We ran AM05 on a neutral Sc interstitial in rhombohedral Sc2S3 in No. 148 (supercell of 30 atoms, under sulfur-rich conditions) (remark: doubtful: it includes the strain energy of another functional's geometry) and found that its defect formation enthalpy ΔHf is 2.63 eV. When tetragonal La2Ir4Sn3Ge in No. 115 is calculated with hybrid DFT (HSE06), the electronic density of states near the Fermi level (within about 0.4 eV) is 0.430 states/eV per atom. We ran DFT (PBEsol) on a neutral vacant Te site in tetragonal La5InTe4 in No. 87 (30 atoms/cell) and found that its electronic density of states near the Fermi level (within about 0.4 eV) is 0.641 states/eV per atom. When the (11-20) facet of hexagonal Nb4AgSnC2 in No. 187 (thickness t = 7.9 Å) is calculated with TM, the work function φ is 3.78 eV. When YPd6Sb in P4/mmm is calculated with DFT (r2SCAN), the volume per atom is 16.7 A^3/atom. When the (101) surface of Ti5AlSb2 in I4/mcm (4.6 Å film) is calculated with HISS, the work function φ is 4.06 eV. We ran MACE-MPA-0 (machine-learned potential) on the (110) surface of Pb3Sn2SeTe4 in I4/mmm (6.3 Å film) and found that its γ_surf is 0.10 J/m2. When rhombohedral PbSnTe2 in No. 166 is calculated with PET-OMat-S (machine-learned potential), the volume per atom is 34.2 A^3/atom. We ran DFT (r2SCAN) on neutral Ti on the Zn site in trigonal Ti6ZnAs2 in No. 157 (54 atoms/cell) and found that its electronic density of states near the Fermi level (within about 0.4 eV) is 0.728 states/eV per atom. When monoclinic K2MgZrSe4 in No. 10 is calculated with MVS, the hole effective mass (harmonic mean over directions) is 0.566 mₑ. When the (10-10) surface of Au2Ag7 in P-62m (6.9 Å film) is calculated with HSE12s (remark: doubtful: it includes the strain energy of another functional's geometry), the γ_surf is 0.76 J/m2. We ran optB88-vdW on a neutral O vacancy (next to 1 Si) in Cd2SnSiO6 in R3 (40-atom cell, from the pure elements) (remark: doubtful: it includes the strain energy of another functional's geometry) and found that its defect formation enthalpy ΔHf is 4.08 eV. When Fe substituting for Ni in δ-Al3Ni2 in P-3m1 (1 in 18) is calculated with mBEEF, the electronic density of states near the Fermi level (within about 0.4 eV) is 0.329 states/eV per atom. When the (11-20) facet of rhombohedral MgS2 in No. 166 (thickness t = 3.9 Å) is calculated with DFT (PBEsol), the CBM depth below vacuum is 3.90 eV. When the (100) facet of monoclinic Mg3Hf2TaN6 in No. 12 (thickness t = 13.3 Å) is calculated with hybrid DFT (HSE06) (remark: doubtful: it includes the strain energy of another functional's geometry), the γ_surf is 1.27 J/m2. We ran DFT (r2SCAN) on Ag substituting for Ni (site 1 of 4) in Ni2InSn in Pmm2 (1 in 12) (remark: doubtful: the average over energy may be far from the value at the Fermi level itself, and can even change the other way) and found that its electronic density of states near the Fermi level (within about 0.4 eV) is 0.484 states/eV per atom. When monoclinic Cd4Zn6Se3STe6 in No. 8 is calculated with hybrid DFT (HSE06), the computed band gap Eg is 1.06 eV. When a two-dimensional (2D) nanosheet of monoclinic WMoSTe3 in No. 11 (2-layer-thick film) is calculated with HSEsol, the ionization energy is 4.73 eV. When the (110) facet of orthorhombic CoNiGeSi in No. 25 (thickness t = 8.9 Å) is calculated with PET-OMat-S (machine-learned potential) (remark: doubtful), the γ_surf is 0.95 J/m2. We ran hybrid DFT (HSE06) on Ca substituting for Pd in PdSe2 in Pa-3 (1 in 8) and found that its computed energy separation between the highest filled and lowest empty states is 0.000 eV. We ran hybrid DFT (HSE06) on orthorhombic Zr4TeSe3 in No. 25 and found that its electronic density of states near the Fermi level (within about 0.4 eV) is 0.320 states/eV per atom, its GH is 75.89 GPa, its VRH-averaged elastic modulus E is 188.2 GPa, its highest Gamma-point phonon wavenumber of the calculated cell is 240.8 cm⁻¹, its VRH Poisson's ratio is 0.240 and its longitudinal wave speed cL in a polycrystal is 5.497 km/s. When a N atom occupying a S lattice site (site 2 of 3) in trigonal Pb6S5Se in No. 164 (sublattice concentration 1/15) is calculated with optB86b-vdW (remark: doubtful: the moment doesn't fit the electron count, so bands are partly filled on this k-mesh), the computed widest gap in the density of states around EF is 0.294 eV and the computed energy separation between the highest filled and lowest empty states is 0.000 eV. We ran r2SCAN+rVV10 on an As atom occupying a N lattice site (site 1 of 4) in monoclinic ScIn7N8 in No. 12 (sublattice concentration 1/16) and found that its substitution energy is 3.29 eV. We ran r2SCAN+rVV10 on a neutral Fe-on-Cu antisite in Ti2FeRh2CuAl2 in P-4m2 (32-atom cell, from the pure elements) (remark: doubtful: it includes the strain energy of another functional's geometry) and found that its defect formation enthalpy ΔHf is -0.14 eV. When Cd substituting for Zn in Mg3ZnO4 in Imm2 (1 in 4) is calculated with DFT (PBEsol), the substitution energy is 1.25 eV. We ran DFT (PBEsol) on a neutral Sr-on-In antisite (next to 11 In and 1 Sr) in SrIn8 in I4/mmm (27-atom cell, In-rich) and found that its defect formation enthalpy ΔHf is 0.59 eV. When a neutral vacant K site in monoclinic K2CrOF5 in No. 15 (36 atoms/cell) is calculated with HSE03, the net spin magnetic moment per cell is 3 Bohr magnetons. We ran DFT (PBEsol) on the (100) facet of tetragonal SrIr2In2 in No. 129 (thickness t = 9.0 Å) and found that its γ_surf is 0.94 J/m2. We ran DFT (PBEsol) on the (11-20) facet of NiAs-type NbS in No. 194 (thickness t = 8.1 Å) and found that its γ_surf is 1.41 J/m2. When LaRu2GeP in I4mm is calculated with DFT (r2SCAN), the volume per atom is 17.9 A^3/atom. When tetragonal ZrNbCoSi2 in No. 119 is calculated with DFT (PBEsol), the electronic density of states near the Fermi level (within about 0.4 eV) is 0.819 states/eV per atom, the degree of spin polarisation around EF is -2.81 % and the maximum local spin moment is 1.039 Bohr magnetons. We ran BEEF-vdW on neutral Sn on the Sb site in tetragonal La4SnSb2 in No. 122 (28 atoms/cell) and found that its electronic density of states near the Fermi level (within about 0.4 eV) is 0.934 states/eV per atom.